Simulation summary

cubic Sn3Si5 (tin silicide) (space group P-43m); revPBE (remark: doubtful: it includes the strain energy of another functional's geometry); energy of mixing from Sn and Si in the Fd-3m structure: 141.4 meV/atom